- a-InGaZnO4 cooled at a rate of 270 × 10¹² K/s, O atom (bonded to 1 In, 1 Ga and 2 Zn; 3.02 Å from the defect) at interstitial H (charge +1; as a hydroxyl; nearest metals Zn at 2.5 Å, Zn at 2.5 Å, In at 2.7 Å, Ga at 3.0 Å and Ga at 3.0 Å): HSE06 on r2SCAN geometries (remark: such values missed their lab check; a learned potential made the glass) C_Q(¹⁷O) 2.71 MHz
- alpha-quartz silica, C(O) defect, charge +2, C1 symmetry: HSE06 at r2SCAN's lattice (remark: further local modes may be missing) C–O bond length at the defect 1.262 angstrom
- otherwise H-passivated (110) surface of Si, band of the antisymmetric Si-H stretch of SiH2 bonded to C and Si (one mode per cell) at the reacting site before the step SiH2CH3* → SiH* + CH4(g) (at two bonded surface atoms (Si-SiH2CH3 and Si-H)), 1.3 nm² cell: rev-vdW-DF2 (remark: not checked against measurements) absolute IR intensity A per cell (E-field perpendicular to the surface) 0.0 km/mol
- Ba-doped tetragonal (P42/nmc) ZrO2 with Ba on 3.12% of cation sites and compensating vacancies on 1.56% of O sites, clamped to the polar phase's (111) plane at -3% biaxial strain, in its own lowest orientation, one quasi-random Zr31BaO63 cell: r2SCAN (remark: the same calculation in r2SCAN+rVV10 missed its lab check; the tetragonal cell is distorted, and is tetragonal only on average) film energy relative to the polar orthorhombic phase (Pca2_1) film -43.3 meV per formula unit